Computed values

compound	system	theory	remark	log10(D [cm²/s]) (q = +1, T = 100 °C)	log10(D [cm²/s]) (q = +1, T = 200 °C)	log10(D [cm²/s]) (q = +1, T = 300 °C)	log10(D [cm²/s]) (q = +1, T = 400 °C)
interstitial H in amorphous InGaZnO4 (cooled at 3 K/ps)	168-atom sample no. 7	HSE06 (relaxed in HSE06) + transition-state theory with r2SCAN prefactors	a learned potential made the glass; the activation energy is too high, to judge by measurements	-14.9	-12.0	-10.2	-8.9